orthorhombic Nb2TaGe6(001) surface (space group C222), film 20.2 angstroms in thickness / rev-vdW-DF2 (remark: doubtful: it includes the strain energy of another functional's geometry) / surface energy: 1.8 J/m2
Ti2MoAl5 (space group P4/mmm) / DFT-HSE06 / density of states within about 0.4 eV of the Fermi level: 0.392 states/eV per atom
Cu3Au-type Pt3Mn, point defect Ge_Pt, substituted fraction x = 1/24 / DFT-PBEsol / density of states within about 0.4 eV of the Fermi level: 0.727 states/eV per atom / spin polarisation near the Fermi level: 41.57 % / net spin moment of the cell: 34.04 μB / largest spin moment on one atom: 3.809 μB
Pt2Ni2Cu5Al (space group C2) / SevenNet-l3i5 (machine-learned potential) / shear modulus (Hill average): 45.74 GPa / Young's modulus (Hill average): 126.3 GPa / Poisson's ratio (Hill average): 0.381 / longitudinal speed of sound in a polycrystal: 4.609 km/s / transverse speed of sound in a polycrystal: 2.022 km/s / elastic Debye temperature: 291.7 K
trigonal Cd2MgS3(10-10) surface (space group P-3m1), film 13.1 angstroms in thickness / DFT-HSE06 / surface energy: 0.9 J/m2
tetragonal Ag5Ti2 (space group I4/mmm) / WC (remark: doubtful: it includes the strain energy of another functional's geometry) / formation energy: 0.0 eV/atom
monoclinic ordered Sn0.375Ge0.5625Si0.0625 (space group Cm), point defect Ge_i^{×}, 32-site supercell, all Δμ = 0 relative to the elemental phases / DFT-PBEsol (remark: doubtful: it relaxed to a cell whose proportions differ from the given one's by over 8%) / formation energy: 1.7 eV
TaSe2 (space group C2/m) / DFT (LDA) / density of states within about 0.4 eV of the Fermi level: 0.429 states/eV per atom
monoclinic Zr3NaO6 (space group Cm) / DFT-r2SCAN / mean distance from Zr to its 6 nearest neighbours: 2.144 Å
Zn2BaSb2, (100) film, film thickness ~13 Å, plane indexed on the ordered lattice / DFT-HSE06 / density of states within about 0.2 eV of the Fermi level: 0.290 states/eV per atom
cubic AgTeF6 (space group Fm-3m), point defect V_F^{×}, periodic cell with 32 atoms / DFT (LDA) / density of states within about 0.4 eV of the Fermi level: 0.156 states/eV per atom
H2MnPCO6 (space group C2/m), Pt substituting for Mn, 1 in 4 / DFT-PBEsol (remark: doubtful) / computed widest gap near the Fermi level: 0.818 eV
CoPtPdNi (space group I-4m2), (100) surface, 7.5 Å film / DFT-HSE06 / net magnetic moment: 1.0 μB/atom
Mg3ZrCu8 (space group P3m1), Fe substituting for Cu (site 1 of 4), 1 in 24 / DFT-r2SCAN / substitution energy: 0.8 eV
HfZr3Al2 (space group P-3m1) / DFT-r2SCAN / density: 6.881 g/cm³ / mean distance to the nearest neighbour: 2.865 Å / lattice constant a: 4.879 Å / lattice constant c: 5.924 Å / mean distance from Zr to its 11 nearest neighbours: 3.077 Å / mean distance from Hf to its 11 nearest neighbours: 3.139 Å
orthorhombic ordered CdSe0.25Te0.25S0.5 (space group Amm2) / PET-OMAD-S (machine-learned potential) / shear modulus (Hill average): 15.06 GPa / Young's modulus (Hill average): 41.21 GPa / highest zone-centre vibration of the computed cell: 261.1 cm⁻¹ / energy of mixing from Cd4SeTe3 and Cd4SeS3 in the Amm2 structure: 19.59 meV/atom / Poisson's ratio (Hill average): 0.368 / longitudinal speed of sound in a polycrystal: 3.663 km/s
cubic AlGa4CuO8 (space group F-43m), point defect V_Ga^{×}, 28-site supercell, all Δμ = 0 relative to the elemental phases / r²SCAN+rVV10 (remark: doubtful: a missing or small moment may come from starting with too little spin, or none) / formation energy: 4.5 eV
tetragonal Cu3CoSc4(110) surface (space group P4/mmm), film 11.2 angstroms in thickness / DFT-PBEsol / net magnetic moment: 0.0 μB/atom
tetragonal Ni2Mn(001) surface (space group I41/amd), film 5.4 angstroms in thickness / HSEsol / computed band gap: 0.0 eV
In4GaAl2As7 (space group R3m) / DFT-HSE06 / computed widest gap near the Fermi level: 0.702 eV / computed gap between filled and empty levels: 0.702 eV
trigonal FeSrO6I(11-20) surface (space group P312), film 10.4 angstroms in thickness / r²SCAN+rVV10 (remark: not the ground state) / ionization energy: 6.5 eV
monoclinic Ba2GeAs2 (space group P21/c), point defect Si_As (site 2 of 2), substituted fraction x = 1/16 / DFT-PBEsol (remark: doubtful: the moment doesn't fit the electron count, so bands are partly filled on this k-mesh) / net spin moment of the cell: 0.803 μB / largest spin moment on one atom: 0.104 μB
Sn2Te2Se, point defect P_Se in a sheet, substituted fraction x = 1/7 / DFT-HSE06 / work function: 4.9 eV
DyTiGe, (001) film, about 8 Å thick, with Sc for the outermost Dy / DFT-PBEsol / work function: 3.3 eV
InGa2Al2P5 (space group Cm), neutral P vacancy (next to 1 Al, 1 Ga and 2 In), 30-atom cell / DFT-PBEsol (remark: doubtful: the moment doesn't fit the electron count, so bands are partly filled on this k-mesh) / net spin moment of the cell: 0.856 μB / largest spin moment on one atom: 0.103 μB
NpAsS (space group P4/nmm), neutral As interstitial, 24-atom cell, from the pure elements / DFT (LDA) (remark: doubtful: it includes the strain energy of another functional's geometry) / formation energy: 3.7 eV
orthorhombic Cu2SiSe3(100) surface (space group Cmc21), film 17.2 angstroms in thickness / DFT-r2SCAN / electron affinity: 3.7 eV
VCr3 (space group P4/mmm), neutral V vacancy, 32-atom cell, V-rich / DFT-PBEsol / formation energy: 4.0 eV
monoclinic AlScO3(010) surface (space group P21/m), film 8.1 angstroms in thickness / DFT-PBEsol / electron affinity: 1.8 eV
tetragonal Al8Au(100) surface (space group I4/mmm), film 8.5 angstroms in thickness / LDA (VWN) (remark: doubtful) / density of states within about 0.2 eV of the Fermi level: 0.403 states/eV per atom
orthorhombic K2P3 (space group Fddd), point defect K_i^{×}, in the phosphorus-rich limit, using a cell of 40 atoms / WC (remark: doubtful: it includes the strain energy of another functional's geometry) / formation energy: 1.9 eV
monoclinic Ga2BP3 (space group Cm) / DFT-HSE06 (remark: doubtful: it includes the strain energy of another functional's geometry) / formation energy: -0.3 eV/atom